First-principles data

Formula; Space group; System; Method; Remark; Substitution energy [eV]
SnAsTe3; -; Pb_As defect in a sheet, 1 in 7; PBEsol; -; -0.37
Hf3Zr3CN5; Pmm2, #25; O_N defect (site 3 of 5), 1 in 10; HSE06; -; -1.38
GaAl3B2As6; P3m1, #156; Te_As defect (site 6 of 6), 1 in 18; r2SCAN; doubtful; 1.78
Mg4CuIn; C2/c, #15; Sn_Mg defect (13-fold site), 1 in 16; optB88-vdW; doubtful: it includes the strain energy of another functional's geometry; 0.30
LaYCu2O2Te2; P4mm, #99; I_Te defect (site 1 of 2), 1 in 8; SG4; -; 0.77
Sc2HfN3; P-3m1; C substituting for N (next to 3 Hf and 3 Sc), 1 in 12; r²SCAN+SOC; -; 2.00
Pd5Ag7Sn3Sb; Pm; Pb substituting for Ag (site 6 of 7), 1 in 14; PBEsol; -; 0.75
AlBP2; Pmn21, #31; Zn_Al defect, 1 in 8; LDA; doubtful: it includes the strain energy of another functional's geometry; 0.71
Nb2Pd9Bi; P4/mmm, #123; Sc_Nb defect, 1 in 4; r²SCAN+SOC; -; -2.41
PdNi3GeSi3; R3, #146; Au_Pd defect, 1 in 4; r²SCAN+rVV10; -; 2.18
Sc2Ni4GaGe3; P-4m2, #115; Sn_Ga defect, 1 in 4; PBEsol; -; 0.79
ZrNbGa; I4/mmm, #139; Cd_Ga defect, 1 in 10; MACE-MPA-0 (machine-learned potential); -; 1.89
Co4NiCu; P-6, #174; Mn_Cu defect, 1 in 6; PBEsol; -; -0.05
CaV2O5; Pmmn; Se substituting for V, 1 in 8; HSE06; doubtful: it includes the strain energy of another functional's geometry; 7.42
ScGe2BiSe5; P3m1, #156; Li_Ge defect (site 2 of 2), 1 in 8; rVV10; -; -1.35
Sr2LaCu9; C2/m, #12; Zn_Cu defect (site 3 of 3), 1 in 27; PBEsol; -; -0.28
K4Ru2OCl10; I4/mmm, #139; Se_Cl defect (1-fold site), 1 in 20; r²SCAN+D3(BJ)-ATM; doubtful: it includes the strain energy of another functional's geometry; 2.15
Ti5Ge3; P63/mcm; V substituting for Ge, 1 in 12; HSE06; -; 2.74
Hf3ZrS7Te; P3m1; Se substituting for S (site 4 of 7), 1 in 28; SevenNet-l3i5 (machine-learned potential); doubtful: it includes the strain energy of another functional's geometry; 0.38
chalcopyrite CdGeAs2; -; Ir_Ge defect, 1 in 8; PBEsol; -; 1.06
LaCu4Ga6; P-6m2, #187; Cd_Ga defect (12-fold site), 1 in 18; HSE06; -; 0.29
paramelaconite (Cu4O3); -; Zn_Cu defect (4-fold site), 1 in 16; SevenNet-l3i5 (machine-learned potential); -; -1.15
TiPo; P63/mmc, #194; Zr_Ti defect, 1 in 18; PBEsol; -; -0.47
BaCaPtAl; R3m, #160; Sr_Ba defect, 1 in 7; HSE06; -; -0.13